Simulation summary

With r2SCAN+rVV10, we obtain for Co3Ta2Te10 (No. 12) a net spin moment of 0.00 μB per atom. With HSE06, we obtain for MgZn3Al4B4O16 (Pm) a theoretical min. direct gap of 6.63 eV. With r2SCAN+rVV10, we obtain for germanium disulphide (No. 137) a bulk modulus of 25 GPa. In the lab, GeS2 (amorphous) shows a bulk modulus of 13.5 GPa. With r2SCAN, we obtain for LaY2N3 (No. 129) a weighted surface energy of the Wulff shape of 0.55 J/m^2, a percentage of total facet area from the dominant form in the equilibrium morphology of 52 %, a flatness of the crystal's equilibrium form of 2.34, an elongation ratio of the Wulff shape of 1, a sphericity Ψ of the equilibrium particle shape of 0.76 and an energy of formation for a particle 5 nanometres in size of -1.682 eV per atom. Calculations on CaMg2AsP (P3m1) with derived from a search for surface states (r2SCAN) yield a surface band gap as a percentage of the bulk gap at the semi-local level of 100 %. With r2SCAN, we obtain for Li3Ni2Zn8 (No. 217) a ΔHf of -0.20 eV per atom. With band alignment in G0W0 (on r2SCAN's bands), we obtain for the (010) surface of Tl2HgCdInTa3O14 (C2/c) (remark: from the mean of two faces 0.6 eV apart; a learned potential puts a cut that couldn't be used 0.15 J/m² lower) an IP (G0W0) of 8.54 eV and an electron affinity χ of the lowest-energy surface from G_0W_0 of 6.04 eV. Calculations on SnGeSe2 (No. 26) with vdW-DF3-opt2 yield an E_exfol of 33.9 meV/Å^2.